First-principles data

NiPtBi₄ in P2/m by r2SCAN+rVV10 → states at the Fermi level 0.48 per eV per atom